When InGa$_4$PAs$_4$ [R3m] (under an applied pressure of 3 GPa) is calculated with DD-r2SCANH, the theoretical bandgap energy is 1.19 eV.